{"compound": "PbHfS3", "space_group": "Pnma, #62", "method": "r2SCAN+rVV10", "E_form [eV/atom]": -1.4}
{"compound": "VNi2Pd4Pt3", "space_group": "P2/m, #10", "method": "r²SCAN", "E_form [eV/atom]": -0.2}